According to HSE06, substitutional Sb on the Ge site in tantalum digermanide in P3212 (sublattice concentration 1/18) has an electronic density of states near the Fermi level (within about 0.4 eV) of 0.260 states/eV per atom.

At the HSE06 level, substitutional Pb on the Mg site in MgAu3Cu in C2/c (sublattice concentration 1/6) shows an electronic density of states near the Fermi level (within about 0.4 eV) of 0.236 states/eV per atom.